At the DFT-LDA level, a neutral In vacancy in ScInO3 (space group R-3) (40-atom cell, from the pure elements) (remark: doubtful: it includes the strain energy of another functional's geometry) shows a defect formation energy of 9.15 eV.